First-principles data

one-shot HSE06 on r2SCAN+rVV10 orbitals and geometries gives a free-standing (011) slab of polar orthorhombic (Pca21) ZrO$_2$ with 4 cation layers (polar c axis, OH⁻ groups added to the positive face and H⁺ ions to the negative face, 1 of each per 38 Å² surface cell) (remark: not checked against measurements) a surface energy (mean of both faces, relative to the crystal and free H2O at 0 K) of 0.94 J m-2, an E$_{form}$ from bulk monoclinic P21/c and free molecular H$_2$O at 0 K of 620.1 meV per cation and a relative energy of the parent bulk polymorph, referenced to bulk monoclinic P21/c of 62.4 meV per cation.
PBEsol on r2SCAN+rVV10 geometries predicts that a free-standing (110) slab of tetragonal (P42/nmc) HfO$_2$ with 8 cation layers (planes indexed in a 3.6 Å × 3.6 Å × 5.2 Å cell, no surface passivation, after in-plane cell relaxation, using pre-relaxation areas) (remark: not checked against measurements) has a surface energy (mean of both faces) of 1.72 J m-2, an excess energy over the monoclinic bulk crystal (space group P21/c) of 483.4 meV per cation, a relative energy of the parent bulk polymorph, referenced to bulk monoclinic P21/c of 134.8 meV per cation and a magnitude of the vacuum-level step across the film of 0.01 eV.
r2SCAN+rVV10 predicts that a vacuum-separated Hf$_{0.5}$Zr$_{0.5}$O$_2$ (111) slab containing 2 cation layers and constructed from the monoclinic structure (space group P21/c) (Hf and Zr ordered in alternating planes, 4 × (O → 2 F) per face per 49 Å² surface cell) (remark: not checked against measurements; it may have no barrier to the lower form; only metastable) has a surface energy (mean of both faces, relative to the crystal and free HF and H2O at 0 K) of -0.77 J m-2, an E$_{form}$ referenced to monoclinic P21/c bulk and free molecular HF and H$_2$O at 0 K of -587.0 meV per cation, a ΔE$_{rxn}$ per O exchanged for 2 F (clean-slab reference, HF consumed, H$_2$O formed, negative if favored) of -1.808 eV, an energy relative to the most stable structure found for this film of 13 meV per cation, a magnitude of the vacuum-level step across the film of 0.03 eV and an ionisation energy change ΔIE from the bare film (bulk band-edge reference, two-face average) of 2.82 eV.